Computed values

At the SevenNet-l3i5 (machine-learned potential) level, Al5CoFe4 in P4/mmm, tetragonal (remark: without LO-TO splitting) shows a maximum zone-center phonon frequency (no LO-TO splitting) of 352 cm-1. At the SevenNet-0 (machine-learned potential) level, Ga3In3N5As in P3m1, trigonal (remark: without LO-TO splitting) shows a maximum zone-center phonon frequency (no LO-TO splitting) of 546 cm-1.